the gas-phase ligand exchange ZrCl4 + Si2H6 → ZrHCl3 + SiH3SiH2Cl was studied in transition-state theory with Eckart tunneling on ωB97M-V//ωB97X-D3(BJ) (remark: not checked against measurements), where its log10 rate constant (cm3 molecule-1 s-1, 100 °C, high-P limit) equals -30.2, its log10 rate constant (cm3 molecule-1 s-1, 200 °C, high-P limit) equals -26.8, its log10 rate constant (cm3 molecule-1 s-1, 300 °C, high-P limit) equals -24.6 and its log10 rate constant (cm3 molecule-1 s-1, 400 °C, high-P limit) equals -23.0.
the gas-phase ligand-exchange reaction TaI5 + SiH2Cl2 → TaClI4 + SiH2ClI was studied in transition-state theory with Eckart tunneling on PBE0-D3(BJ)//ωB97X-D3(BJ) (remark: not checked against measurements), where its log10 rate constant (cm3 molecule-1 s-1, 100 °C, high-P limit) equals -23.9, its log10 rate constant (cm3 molecule-1 s-1, 200 °C, high-P limit) equals -22.1, its log10 rate constant (cm3 molecule-1 s-1, 300 °C, high-P limit) equals -20.9 and its log10 rate constant (cm3 molecule-1 s-1, 400 °C, high-P limit) equals -20.0.
Within transition-state theory with Eckart tunneling on r²SCAN-D4//ωB97X-D3(BJ) (ωB97X-V for some structures), the gas-phase reaction MoOF4 + Si(OH)3(Si(OH)3) → MoO(Si(OH)3)F3 + SiF(OH)3 (second reactant: a molecular model of an oxygen vacancy, which is an Si-Si bond; surface modeled: silica) (remark: not checked against measurements; another of the model's groups binds in the highest saddle, which may lie too low) is found to have a log10 rate constant (cm3 molecule-1 s-1, 100 °C, high-P limit) of -24.2, a log10 rate constant (cm3 molecule-1 s-1, 200 °C, high-P limit) of -22.6, a log10 rate constant (cm3 molecule-1 s-1, 300 °C, high-P limit) of -21.4 and a log10 rate constant (cm3 molecule-1 s-1, 400 °C, high-P limit) of -20.6.
Within transition-state theory with Eckart tunneling on PBE0-D3(BJ)//ωB97X-D3(BJ), the gas-phase reaction WF6 + N2H4 → W(NH2NH)F5 + HF (remark: the same calculation in ωB97M-V missed its lab check on rates) is found to have a log10 rate constant (cm3 molecule-1 s-1, 100 °C, high-P limit) of -23.8, a log10 rate constant (cm3 molecule-1 s-1, 200 °C, high-P limit) of -21.7, a log10 rate constant (cm3 molecule-1 s-1, 300 °C, high-P limit) of -20.3 and a log10 rate constant (cm3 molecule-1 s-1, 400 °C, high-P limit) of -19.3.
Within transition-state theory with Eckart tunneling on ωB97M-V//ωB97X-D3(BJ), the gas-phase reaction HfCpCl3 + Si(OCH3)(OSiH3)3 → Hf(CH3O)CpCl2 + SiCl(OSiH3)3 (second reactant: a molecular model of a methoxy group; surface modeled: silica) (remark: not checked against measurements; another of the model's groups binds in the highest saddle, which may lie too low) is found to have a log10 rate constant (cm3 molecule-1 s-1, 100 °C, high-P limit) of -24.4, a log10 rate constant (cm3 molecule-1 s-1, 200 °C, high-P limit) of -23.3, a log10 rate constant (cm3 molecule-1 s-1, 300 °C, high-P limit) of -22.5 and a log10 rate constant (cm3 molecule-1 s-1, 400 °C, high-P limit) of -21.8.
Within transition-state theory with Eckart tunneling on r²SCAN-D4//ωB97X-D3(BJ), the gas-phase reaction SiCl(CH3)3 + Si(OH)2(OSiH3)2 → Si(CH3)3(OSi(OH)(OSiH3)2) + HCl (second reactant: a molecular model of a geminal silanol; surface modeled: silica) (remark: not checked against measurements) is found to have a log10 rate constant (cm3 molecule-1 s-1, 100 °C, high-P limit) of -31.0, a log10 rate constant (cm3 molecule-1 s-1, 200 °C, high-P limit) of -28.0, a log10 rate constant (cm3 molecule-1 s-1, 300 °C, high-P limit) of -26.1 and a log10 rate constant (cm3 molecule-1 s-1, 400 °C, high-P limit) of -24.7.
the gas-phase reaction SiCl(CH3)3 + SiH3OH → Si(CH3)3(OSiH3) + HCl (second reactant: a molecular model of a lone silanol, in its smallest model; surface modeled: silica) was studied in transition-state theory with Eckart tunneling on CCSD(T)//ωB97X-D3(BJ) (remark: not checked against measurements), where its log10 rate constant (cm3 molecule-1 s-1, 100 °C, high-P limit) equals -30.4, its log10 rate constant (cm3 molecule-1 s-1, 200 °C, high-P limit) equals -27.2, its log10 rate constant (cm3 molecule-1 s-1, 300 °C, high-P limit) equals -25.0 and its log10 rate constant (cm3 molecule-1 s-1, 400 °C, high-P limit) equals -23.5.
the gas-phase ligand-exchange reaction Si(OCH3)4 + Al(CH3)3 → Si(CH3)(OCH3)3 + Al(CH3O)(CH3)2 was studied in transition-state theory with Eckart tunneling on PW6B95-D3(BJ)//ωB97X-D3(BJ) (remark: not checked against measurements), where its log10 rate constant (cm3 molecule-1 s-1, 100 °C, high-P limit) equals -19.8, its log10 rate constant (cm3 molecule-1 s-1, 200 °C, high-P limit) equals -19.0, its log10 rate constant (cm3 molecule-1 s-1, 300 °C, high-P limit) equals -18.4 and its log10 rate constant (cm3 molecule-1 s-1, 400 °C, high-P limit) equals -18.0.
Within transition-state theory with Eckart tunneling on ωB97M-V//ωB97X-D3(BJ), NbF5 + Si2H6 → Nb(SiH3)F4 + SiH3F (silylation, gas phase) (remark: not checked against measurements; part of the path wasn't followed, so the barrier may be higher) is found to have a log10 rate constant (cm3 molecule-1 s-1, 100 °C, high-P limit) of -28.8, a log10 rate constant (cm3 molecule-1 s-1, 200 °C, high-P limit) of -25.8, a log10 rate constant (cm3 molecule-1 s-1, 300 °C, high-P limit) of -23.8 and a log10 rate constant (cm3 molecule-1 s-1, 400 °C, high-P limit) of -22.3.
Within transition-state theory with Eckart tunneling on ωB97M-V//ωB97X-D3(BJ), the gas-phase abstraction reaction of H atoms with RuCl2(CO)3 to give RuCl(CO)3 and HCl (remark: not checked against measurements; in ωB97M-V at 300 °C it's limited by collisions, so only an upper bound; overstated, as the saddle lies below the reactants) is found to have a log10 rate constant (cm3 molecule-1 s-1, 100 °C, high-P limit) of -8.7, a log10 rate constant (cm3 molecule-1 s-1, 200 °C, high-P limit) of -8.6, a log10 rate constant (cm3 molecule-1 s-1, 300 °C, high-P limit) of -8.6 and a log10 rate constant (cm3 molecule-1 s-1, 400 °C, high-P limit) of -8.5.
the gas-phase abstraction Ru(CH2CHCHCH2)(PhEt) + H → Ru(cyclo[C(CH2CH2)CHCHCHCHCH])(CH2CHCHCH2) + H2 (PhEt: ethylbenzene) was studied in transition-state theory with Eckart tunneling on PW6B95-D3(BJ)//ωB97X-D3(BJ) (remark: not checked against measurements), where its log10 rate constant (cm3 molecule-1 s-1, 100 °C, high-P limit) equals -15.2, its log10 rate constant (cm3 molecule-1 s-1, 200 °C, high-P limit) equals -14.4, its log10 rate constant (cm3 molecule-1 s-1, 300 °C, high-P limit) equals -13.8 and its log10 rate constant (cm3 molecule-1 s-1, 400 °C, high-P limit) equals -13.3.
Within transition-state theory with Eckart tunneling on CCSD(T)//ωB97X-D3(BJ), the gas-phase ligand-exchange reaction SiBr4 + AlCl3 → SiBr3Cl + AlBrCl2 (remark: not checked against measurements; its basis overbinds saddles with such heavy atoms, so the barrier is probably too low) is found to have a log10 rate constant (cm3 molecule-1 s-1, 100 °C, high-P limit) of -24.3, a log10 rate constant (cm3 molecule-1 s-1, 200 °C, high-P limit) of -22.3, a log10 rate constant (cm3 molecule-1 s-1, 300 °C, high-P limit) of -21.0 and a log10 rate constant (cm3 molecule-1 s-1, 400 °C, high-P limit) of -20.0.
Within transition-state theory with Eckart tunneling on PBE0-D3(BJ)//ωB97X-D3(BJ), the gas-phase reaction TaI5 + N2H4 → Ta(NH2NH)I4 + HI (remark: the same calculation in ωB97M-V missed its lab check on rates; overstated, as the saddle lies below the reactants) is found to have a log10 rate constant (cm3 molecule-1 s-1, 100 °C, high-P limit) of -9.7, a log10 rate constant (cm3 molecule-1 s-1, 200 °C, high-P limit) of -10.8, a log10 rate constant (cm3 molecule-1 s-1, 300 °C, high-P limit) of -11.7 and a log10 rate constant (cm3 molecule-1 s-1, 400 °C, high-P limit) of -12.2.
the gas-phase oxidative addition NiCl2 + NH3 → NiH(NH2)Cl2 was studied in transition-state theory with Eckart tunneling on r²SCAN-D4//ωB97X-D3(BJ) (ωB97X-V for some structures) (remark: the same calculation in ωB97M-V missed its lab check on rates; needs a change of spin, so may be far slower; may be far slower at low pressure; the pair may be trapped as a complex), where its log10 of the high-pressure rate constant k∞ (cm³ molecule⁻¹ s⁻¹) on the singlet potential energy surface at T = 100 °C equals -32.2, its log10 of the high-pressure rate constant k∞ (cm³ molecule⁻¹ s⁻¹) on the singlet potential energy surface at T = 200 °C equals -28.1, its log10 of the high-pressure rate constant k∞ (cm³ molecule⁻¹ s⁻¹) on the singlet potential energy surface at T = 300 °C equals -25.4 and its log10 of the high-pressure rate constant k∞ (cm³ molecule⁻¹ s⁻¹) on the singlet potential energy surface at T = 400 °C equals -23.4.
SiF4 + SiH4 → SiH3SiF3 + HF (silylation, gas phase) was studied in transition-state theory with Eckart tunneling on ωB97M-V//ωB97X-D3(BJ) (remark: not checked against measurements), where its log10 rate constant (cm3 molecule-1 s-1, 100 °C, high-P limit) equals -53.1, its log10 rate constant (cm3 molecule-1 s-1, 200 °C, high-P limit) equals -44.5, its log10 rate constant (cm3 molecule-1 s-1, 300 °C, high-P limit) equals -38.8 and its log10 rate constant (cm3 molecule-1 s-1, 400 °C, high-P limit) equals -34.7.
Within transition-state theory with Eckart tunneling on r²SCAN-D4//ωB97X-D3(BJ), the protolytic cleavage of a ligand from MoCl4 by CH3CH(CH3)OH yielding Mo(CH3CH(CH3)O)Cl3 and HCl in the gas phase (remark: the same calculation in ωB97M-V missed its lab check on rates; overstated, as the saddle lies below the reactants) is found to have a log10 rate constant (cm3 molecule-1 s-1, 100 °C, high-P limit) of -12.7, a log10 rate constant (cm3 molecule-1 s-1, 200 °C, high-P limit) of -13.1, a log10 rate constant (cm3 molecule-1 s-1, 300 °C, high-P limit) of -13.4 and a log10 rate constant (cm3 molecule-1 s-1, 400 °C, high-P limit) of -13.5.
the gas-phase ligand exchange Pt(CH3)3Cp + AlH3 → PtH(CH3)3 + AlH2Cp was studied in transition-state theory with Eckart tunneling on ωB97M-V//ωB97X-D3(BJ) (remark: not checked against measurements; one step's saddle wasn't found in DFT; the pair may be trapped as a complex), where its log10 rate constant (cm3 molecule-1 s-1, 100 °C, high-P limit) equals -19.9, its log10 rate constant (cm3 molecule-1 s-1, 200 °C, high-P limit) equals -17.3, its log10 rate constant (cm3 molecule-1 s-1, 300 °C, high-P limit) equals -15.9 and its log10 rate constant (cm3 molecule-1 s-1, 400 °C, high-P limit) equals -15.5.
Within transition-state theory with Eckart tunneling on PBE0-D3(BJ)//ωB97X-D3(BJ), the gas-phase abstraction reaction of H atoms with MoI4 to give MoI3 and HI (remark: not checked against measurements; in ωB97M-V at 300 °C it's limited by collisions, so only an upper bound; a lower saddle may exist; overstated, as the saddle lies below the reactants) is found to have a log10 rate constant (cm3 molecule-1 s-1, 100 °C, high-P limit) of -8.7, a log10 rate constant (cm3 molecule-1 s-1, 200 °C, high-P limit) of -8.6, a log10 rate constant (cm3 molecule-1 s-1, 300 °C, high-P limit) of -8.6 and a log10 rate constant (cm3 molecule-1 s-1, 400 °C, high-P limit) of -8.5.
the gas-phase reaction Hf(CH3)2Cp2 + cyclo[NHSiH2NHSiH2] → Hf(cyclo[NSiH2NHSiH2])(CH3)2Cp + CpH (second reactant: a molecular model of a silazane ring of two Si; surface modeled: silicon nitride) was studied in transition-state theory with Eckart tunneling on PBE0-D3(BJ)//ωB97X-D3(BJ) (remark: not checked against measurements; a structure keeps a stray imaginary mode), where its log10 rate constant (cm3 molecule-1 s-1, 100 °C, high-P limit) equals -30.7, its log10 rate constant (cm3 molecule-1 s-1, 200 °C, high-P limit) equals -27.6, its log10 rate constant (cm3 molecule-1 s-1, 300 °C, high-P limit) equals -25.5 and its log10 rate constant (cm3 molecule-1 s-1, 400 °C, high-P limit) equals -23.9.
the gas-phase protolysis Ni(CH2CHCH2)Cp + CH3OH → Ni(CH3O)Cp + CH3CHCH2 was studied in transition-state theory with Eckart tunneling on PW6B95-D3(BJ)//ωB97X-D3(BJ) (remark: the same calculation in ωB97M-V missed its lab check on rates; needs a change of spin, so may be far slower), where its log10 k_HPL (triplet pathway, T = 100 °C, k in cm³/molecule/s) equals -21.5, its log10 k_HPL (triplet pathway, T = 200 °C, k in cm³/molecule/s) equals -19.8, its log10 k_HPL (triplet pathway, T = 300 °C, k in cm³/molecule/s) equals -18.6 and its log10 k_HPL (triplet pathway, T = 400 °C, k in cm³/molecule/s) equals -17.8.
Within transition-state theory with Eckart tunneling on PBE0-D3(BJ)//ωB97X-D3(BJ), the gas-phase reaction CoCp(CO) + C6H5OH → CoH(OC6H5)Cp(CO) (second reactant: a molecular model of a phenolic hydroxyl; surface modeled: an oxidised carbon mask, or a resist) (remark: not checked against measurements; needs a change of spin, so may be far slower) is found to have a log10 of the high-pressure rate constant k∞ (cm³ molecule⁻¹ s⁻¹) on the singlet potential energy surface at T = 100 °C of -29.7, a log10 of the high-pressure rate constant k∞ (cm³ molecule⁻¹ s⁻¹) on the singlet potential energy surface at T = 200 °C of -27.0, a log10 of the high-pressure rate constant k∞ (cm³ molecule⁻¹ s⁻¹) on the singlet potential energy surface at T = 300 °C of -25.1 and a log10 of the high-pressure rate constant k∞ (cm³ molecule⁻¹ s⁻¹) on the singlet potential energy surface at T = 400 °C of -23.8.
the gas-phase reaction SiCl4 + HN(CH3)2 → SiCl3N(CH3)2 + HCl was studied in transition-state theory with Eckart tunneling on PW6B95-D3(BJ)//ωB97X-D3(BJ) (remark: the same calculation in ωB97M-V missed its lab check on rates), where its log10 rate constant (cm3 molecule-1 s-1, 100 °C, high-P limit) equals -20.2, its log10 rate constant (cm3 molecule-1 s-1, 200 °C, high-P limit) equals -19.1, its log10 rate constant (cm3 molecule-1 s-1, 300 °C, high-P limit) equals -18.3 and its log10 rate constant (cm3 molecule-1 s-1, 400 °C, high-P limit) equals -17.7.
the gas-phase reaction HfI4 + C6H5OH → Hf(OC6H5)I3 + HI (second reactant: a molecular model of a phenolic hydroxyl; surface modeled: an oxidised carbon mask, or a resist) was studied in transition-state theory with Eckart tunneling on r²SCAN-D4//ωB97X-D3(BJ) (remark: not checked against measurements), where its log10 rate constant (cm3 molecule-1 s-1, 100 °C, high-P limit) equals -15.5, its log10 rate constant (cm3 molecule-1 s-1, 200 °C, high-P limit) equals -15.3, its log10 rate constant (cm3 molecule-1 s-1, 300 °C, high-P limit) equals -15.1 and its log10 rate constant (cm3 molecule-1 s-1, 400 °C, high-P limit) equals -15.0.
the gas-phase oxidative addition of H2 to Pt(PF3)3 to form PtH2(PF3)3 was studied in transition-state theory with Eckart tunneling on PBE0-D3(BJ)//ωB97X-D3(BJ) (remark: the same calculation in ωB97M-V missed its lab check on rates; part of the path wasn't followed, so the barrier may be higher; may be far slower at low pressure), where its log10 rate constant (cm3 molecule-1 s-1, 100 °C, high-P limit) equals -14.1, its log10 rate constant (cm3 molecule-1 s-1, 200 °C, high-P limit) equals -13.5, its log10 rate constant (cm3 molecule-1 s-1, 300 °C, high-P limit) equals -13.1 and its log10 rate constant (cm3 molecule-1 s-1, 400 °C, high-P limit) equals -12.8.
Within transition-state theory with Eckart tunneling on PW6B95-D3(BJ)//ωB97X-D3(BJ), the O-atom transfer MoOCl3(g) + CO(g) → MoCl3(g) + CO2(g) (remark: the same calculation in ωB97M-V missed its lab check on rates; needs a change of spin, so may be far slower) is found to have a log10 of the high-pressure-limit rate constant (cm³ molecule⁻¹ s⁻¹) at 100 °C for the doublet pathway of -32.2, a log10 of the high-pressure-limit rate constant (cm³ molecule⁻¹ s⁻¹) at 200 °C for the doublet pathway of -28.4, a log10 of the high-pressure-limit rate constant (cm³ molecule⁻¹ s⁻¹) at 300 °C for the doublet pathway of -25.9 and a log10 of the high-pressure-limit rate constant (cm³ molecule⁻¹ s⁻¹) at 400 °C for the doublet pathway of -24.2.
the gas-phase ligand-exchange reaction HfI4 + SiH2Cl2 → HfClI3 + SiH2ClI was studied in transition-state theory with Eckart tunneling on PW6B95-D3(BJ)//ωB97X-D3(BJ) (remark: not checked against measurements), where its log10 rate constant (cm3 molecule-1 s-1, 100 °C, high-P limit) equals -24.6, its log10 rate constant (cm3 molecule-1 s-1, 200 °C, high-P limit) equals -22.5, its log10 rate constant (cm3 molecule-1 s-1, 300 °C, high-P limit) equals -21.0 and its log10 rate constant (cm3 molecule-1 s-1, 400 °C, high-P limit) equals -20.0.
Within transition-state theory with Eckart tunneling on PBE0-D3(BJ)//ωB97X-D3(BJ), the abstraction MoCl5(g) + CH3(g) → MoCl4(g) + CH3Cl(g) (remark: not checked against measurements; overstated, as the saddle lies below the reactants) is found to have a log10 rate constant (cm3 molecule-1 s-1, 100 °C, high-P limit) of -14.4, a log10 rate constant (cm3 molecule-1 s-1, 200 °C, high-P limit) of -14.3, a log10 rate constant (cm3 molecule-1 s-1, 300 °C, high-P limit) of -14.2 and a log10 rate constant (cm3 molecule-1 s-1, 400 °C, high-P limit) of -14.2.
the gas-phase reaction RhCl(CO)2 + HCOOH → Rh(HCOO)(CO)2 + HCl was studied in transition-state theory with Eckart tunneling on PW6B95-D3(BJ)//ωB97X-D3(BJ) (remark: the same calculation in ωB97M-V missed its lab check on rates; overstated, as the saddle lies below the reactants), where its log10 rate constant (cm3 molecule-1 s-1, 100 °C, high-P limit) equals -11.8, its log10 rate constant (cm3 molecule-1 s-1, 200 °C, high-P limit) equals -12.5, its log10 rate constant (cm3 molecule-1 s-1, 300 °C, high-P limit) equals -13.0 and its log10 rate constant (cm3 molecule-1 s-1, 400 °C, high-P limit) equals -13.2.
the gas-phase addition WOCl4 + N2H4 → W(NH2NH)(OH)Cl4 was studied in transition-state theory with Eckart tunneling on PW6B95-D3(BJ)//ωB97X-D3(BJ) (remark: not checked against measurements; may be far slower at low pressure), where its log10 rate constant (cm3 molecule-1 s-1, 100 °C, high-P limit) equals -20.2, its log10 rate constant (cm3 molecule-1 s-1, 200 °C, high-P limit) equals -19.3, its log10 rate constant (cm3 molecule-1 s-1, 300 °C, high-P limit) equals -18.6 and its log10 rate constant (cm3 molecule-1 s-1, 400 °C, high-P limit) equals -18.0.
the abstraction Ga(C2H5)3(g) + OH(g) → Ga(C2H4)(C2H5)2(g) + H2O(g) was studied in transition-state theory with Eckart tunneling on r²SCAN-D4//ωB97X-D3(BJ) (remark: in ωB97M-V at 300 °C it's limited by collisions, so only an upper bound; overstated, as the saddle lies below the reactants), where its log10 rate constant (cm3 molecule-1 s-1, 100 °C, high-P limit) equals -9.2, its log10 rate constant (cm3 molecule-1 s-1, 200 °C, high-P limit) equals -9.2, its log10 rate constant (cm3 molecule-1 s-1, 300 °C, high-P limit) equals -9.2 and its log10 rate constant (cm3 molecule-1 s-1, 400 °C, high-P limit) equals -9.1.
Within transition-state theory with Eckart tunneling on ωB97M-V//ωB97X-D3(BJ), the gas-phase reaction Hf(N(CH3)2)3Cp + cyclo[CH2SiH2CH2SiH2] → Hf(CH2SiH2CH2SiH2N(CH3)2)(N(CH3)2)2Cp (second reactant: a molecular model of a carbosilane ring of two Si; surface modeled: a low-k organosilicate) (remark: not checked against measurements; another of the model's groups binds in the highest saddle, which may lie too low) is found to have a log10 rate constant (cm3 molecule-1 s-1, 100 °C, high-P limit) of -24.9, a log10 rate constant (cm3 molecule-1 s-1, 200 °C, high-P limit) of -23.4, a log10 rate constant (cm3 molecule-1 s-1, 300 °C, high-P limit) of -22.3 and a log10 rate constant (cm3 molecule-1 s-1, 400 °C, high-P limit) of -21.5.
the gas-phase reaction CH3CH2SH + Si(NH2)(OSiH3)3 → NH3 + Si(OSiH3)3(SCH2CH3) (second reactant: a molecular model of an amino group on oxide; surface modeled: silicon oxynitride) was studied in transition-state theory with Eckart tunneling on ωB97M-V//ωB97X-D3(BJ) (remark: not checked against measurements), where its log10 rate constant (cm3 molecule-1 s-1, 100 °C, high-P limit) equals -31.8, its log10 rate constant (cm3 molecule-1 s-1, 200 °C, high-P limit) equals -28.8, its log10 rate constant (cm3 molecule-1 s-1, 300 °C, high-P limit) equals -26.7 and its log10 rate constant (cm3 molecule-1 s-1, 400 °C, high-P limit) equals -25.3.